First-principles data

ZrIr2Zn (Fm-3m) was studied in r2SCAN, where its C11 equals 298 GPa, its C12 equals 182 GPa and its C44 equals 115 GPa. Within HSE06, Sr4Y2Fe6O15 (Fmm2) is found to have a magnitude of the largest Fe magnetic moment within atomic spheres of 3.75 μ_B and a magnitude of the largest O magnetic moment within atomic spheres of 0.25 μ_B. Mg8RuZn2 (C2/m) was studied in r2SCAN, where its average atomic basin volume of magnesium from Bader analysis equals 8.0 Å^3, its average atomic basin volume of ruthenium from Bader analysis equals 62.1 Å^3 and its average atomic basin volume of zinc from Bader analysis equals 42.2 Å^3. Li3Mn2Cl8 (C2/m) was studied in r2SCAN+U, where its EFG tensor eigenvalue Vzz for Mn equals -1.28 ×10²¹ V/m², its EFG asymmetry parameter η at the Mn site equals 0.08, its Mn quadrupolar coupling constant CQ (absolute value) equals 10.2 MHz and its highest NQR transition frequency for Mn equals 3.07 MHz. Within r2SCAN, CrMnIr2 (Pmm2) is found to have a largest on-site spin moment (sphere-integrated) of 3.43 μ_B. Within r2SCAN, Zr3RuCu2 (P4/mmm) is found to have a volume magnetization μ0M of 0.12 T and a spin polarization at the Fermi level of -18 %. Ta5Mn4Ru (P4/mmm) was studied in r2SCAN, where its optical dielectric constant (real part, 633 nm) equals 20 and its imaginary permittivity ε″ at 633 nm equals 34. Within r2SCAN, Th2ScAl3 (P63/mmc) is found to have a reflectance at 450 nm of 67 %, a reflectance at 550 nm of 67 %, a reflectance at 633 nm of 67 % and a reflectance at 650 nm of 67 %. Within r2SCAN, Mg2Ni5GeB2 (P4/mbm) is found to have an unscreened Drude plasma energy of 4.22 eV, a lowest bare plasma energy over all polarisations of 3.36 eV, a lowest plasmon energy ħω_pl of 15.12 eV, a plasmonic figure of merit −ε′/ε″ at 633 nm of 0.17, a percentage of solar radiation absorbed by an opaque slab of 41 % and a daylight transmission at 10 nm thickness of 30 %. CsPr2Ag3Te5 (Cmcm) was studied in r2SCAN+rVV10, where its nearest-neighbour Ag–Te distance equals 2.78 Å, its nearest-neighbour Pr–Te distance equals 3.15 Å and its nearest-neighbour Cs–Te distance equals 3.79 Å. Within r2SCAN, Sr2IrZn2 (C2/m) is found to have a σ_abs/V for a small spherical nanoparticle in water at λ = 400–700 nm of 21 μm²/μm³ and a σ_abs/V for a small spherical nanoparticle in water at λ = 700–1350 nm of 9.1 μm²/μm³. Na2CdIrCl8 (P2/m) was studied in r2SCAN+rVV10, where its total magnetic moment per atom equals 0.00 μ_B/atom. Within r2SCAN, HfNi3Zn9 (C2/m) is found to have a hafnium 5d density of states at the Fermi energy per eV per hafnium atom of 1.18, a nickel 3d density of states at the Fermi energy per eV per nickel atom of 0.45 and a zinc 3d density of states at the Fermi energy per eV per zinc atom of 0.009. MgRu6Ga5 (Immm) was studied in r2SCAN, where its total magnetic moment per atom equals 0.20 μ_B/atom. Within r2SCAN, Zr2CuGa2 (P4/mbm) is found to have an optical dielectric constant (real part, 633 nm) of 2.0 and an imaginary permittivity ε″ at 633 nm of 23. Ba2CaP2 (P21/c) was studied in r2SCAN+rVV10 shifted to the HSE06 gap, where its long-wavelength index of refraction equals 2.62, its electronic part of the relative permittivity (εel) equals 6.85, its n at 589 nm equals 3.07, its Δn (long-wavelength limit) equals 0.077, its Δn(589 nm) equals 0.120 and its direct optical absorption onset E_onset at 1 μm⁻¹ equals 2.31 eV.